Calculated properties

PBEsol gives the (100) surface of HfTiO4 in I-4m2 (3.9 Å film) an ionization potential (IP) of 7.22 eV.
PBEsol predicts that fcc Ir has a compression modulus of 391 GPa. In the lab, it shows a bulk modulus of 370 GPa (fcc).
r2SCAN+D4 predicts that wurtzite AlP in P6₃mc, No. 186 has a volume of 20.4 Å3/atom.
PBE+D3(BJ) predicts that ZrBr4 in P2/c has a volume of 32.3 Å3/atom.
MACE-MPA-0 (machine-learned potential) gives Zn substituting for Pd (site 1 of 2) in Pd3Ni4Ge4Si in Fmm2 (1 in 6) a substitution energy of 0.74 eV.
r2SCAN predicts that tetragonal SnSiO₄ in P-42₁m, No. 113 has a theoretical largest energy gap near the Fermi level of 2.771 eV and a theoretical energy gap between occupied and unoccupied states of 2.771 eV.
LDA predicts that a substitutional Cl impurity at the C site in trigonal TiHf₂CN₂ in P3m1, No. 156 (1/4 substitution) (remark: doubtful: it includes the strain energy of another functional's geometry) has a substitution energy of 1.37 eV.
PBE predicts that Li3PS2Se2 in Fmm2 has a theoretical direct band gap of 2.248 eV.